Computed values

gaseous Ir(CO)3(NO)⁺, doublet, cation of: tricarbonyl(nitrosyl)iridium
functional: ωB97X-D3(BJ)
charge on the Ir atom from Hirshfeld population analysis (HPA): 0.13 e
lowest CO ligand charge (Hirshfeld): 0.20 e
most positive stockholder (Hirshfeld) charge on a single carbon monoxide ligand: 0.22 e
Hirshfeld charge on the nitrosyl ligand: 0.24 e
Ir Hirshfeld spin population: 0.08
lowest Hirshfeld ligand spin population ρs(CO): 0.00

the reaction SiF* + H* → HF* + Si* on Si-terminated hexagonal MoSi2(10-11)
functional: harmonic transition-state theory on rev-vdW-DF2
remark: this method missed its lab check on barriers
log10 of the forward reaction rate per site in s⁻¹ at unit coverages and 200 °C: -7.0
log10 of the forward reaction rate per site in s⁻¹ at unit coverages and 300 °C: -3.5
log10 of the forward reaction rate per site in s⁻¹ at unit coverages and 400 °C: -1.0
log₁₀(k_−1/s⁻¹), reverse step, per site with θ = 1 for each reacting adsorbate, T = 300 °C: 8.7